Calculated properties

formula & space group & system & functional & remark & result \\
\hline
Gd+Nb co-substituted HfO2 with the tetragonal P42/nmc structure (cation-site fractions: 6.25% Gd, 6.25% Nb) & - & stress-free, one quasi-random Hf28Gd2Nb2O64 cell & LDA & not checked against measurements & mean optical permittivity 5.29 \\
Ta(NtBu)(NEt2)3 adsorbed on amorphous Si3N4 with 4.3 NH2 and 4.3 NH per nm² & - & coverage 0.43 per nm², intact & ωB97M-V//r²SCAN+rVV10 & not checked against measurements; one small patch, and a learned potential made the glass; the surface is metastable, as it has a lower form & adsorption energy (negative if bound) -1.38 eV \\
gaseous GaMe2(Me-amd) & - & name: (N,N'-dimethylacetamidinato)dimethylgallium & ωB97X-D3(BJ) & - & zero-point energy 5.550 eV \\
o-Hf0.5Zr0.5O2 (Pca2₁, polar) with 3.12% of O sites vacant and uncompensated & - & (001) film at +2% biaxial strain, one quasi-random Hf16Zr16O62 cell, single domain, axis 1 the long one and 3 along the polarization as counted from fluorite & PBEsol & not checked against measurements & piezoelectric constant d33,f of a clamped film (along its normal) -7.82 pm/V \\
tin cluster (n = 2) on a bare MgO(100) substrate & - & lowest form found, unreacted with the surface & r²SCAN+rVV10 & this method missed its lab check & binding energy per atom against isolated adatoms (positive if bound) 0.83 eV; energy to detach one atom as an isolated adatom 1.65 eV; binding energy per atom against free atoms (positive if bound) 2.34 eV \\
aqueous species Ru(C2HO4)(H2O)5²⁺ & - & octahedral, doublet, ligand bound by 1 carboxyl O, protonated at carboxyl O; ligand, in any protonation state: oxalate & ωB97M-V/SMD//B3LYP-D4 with no outer waters & - & Wiberg bond order from Ru to the ligand's carboxyl O 0.43; lowest Wiberg bond order from Ru to water 0.33; highest Wiberg bond order from Ru to water 0.43 \\
α-Al2O3 & R-3c, no. 167 & B substituting for O & r²SCAN with HSE06 band edges & the host's gap may be too narrow & transition level above valence band (0/-1) 5.14 eV; transition level below conduction band (0/-1) 2.97 eV; transition level above valence band (-1/-2) 6.26 eV; transition level below conduction band (-1/-2) 1.85 eV \\
atomic F adsorbed on bare tetragonal SrTiO3(001), TiO2-ended & - & coverage 0.83 per nm² & r²SCAN+rVV10 & a self-trapped state could be lower; the gap nearly closes, so it's sensitive to the cell and method; the real surface's reconstruction is left out & shortest bond from adsorbate F to surface Ti 1.77 Å \\
CaSi2 & R-3m & stoichiometric crystal & RPBE + transition-state theory with r²SCAN vibrations & the same calculation in r2SCAN missed its lab check on diffusion in compounds; a lower path may exist & Arrhenius activation energy at 300 °C of the net-transport (not tracer) diffusivity of Si (in the basal plane) 1.07 eV; log10 of the net-transport (not tracer) diffusivity of Si in cm²/s at 100 °C (in the basal plane) -16.0; log10 of the net-transport (not tracer) diffusivity of Si in cm²/s at 300 °C (in the basal plane) -11.0; log10 of the net-transport (not tracer) diffusivity of Si in cm²/s at 400 °C (in the basal plane) -9.6 \\
amorphous InGaZnO4 of low density (5.24 g/cm³) & - & In atom (bonded to 6 O; 3.13 Å from the defect) at interstitial H (charge -1; as a hydroxyl; nearest metals Ga at 2.5 Å, Zn at 2.5 Å, In at 2.7 Å, Zn at 3.0 Å and In at 3.1 Å) & HSE06 on r²SCAN geometries & such values missed their lab check, which had only other elements; a learned potential made the glass; it may ionize in a larger cell; metals trap two of the electrons, and in HSE06 such forms are almost never as stable as charge +1; includes a lasting rearrangement of the glass; the sign means little, as η is near 1 & quadrupole coupling C_Q of ¹¹⁵In 164 MHz \\
aqueous ([SbF(OH)5]⁻ + 2 H⁺)/([SbF(OH)3]⁻ + 2 H2O) half-cell (n = 2) & - & - & ωB97M-V/SMD//B3LYP-D4 with 12 explicit outer waters & the method's mean absolute error on like measurements is 0.19 V & standard reduction potential vs SHE 0.46 V \\
clean silicon (100) surface with p(2×2) ordering of buckled dimers & - & 1.18 nm² cell & r²SCAN+rVV10 & - & highest occupied level of the slab (relative to vacuum) -5.35 eV; lowest unoccupied level of the slab (relative to vacuum) -4.90 eV \\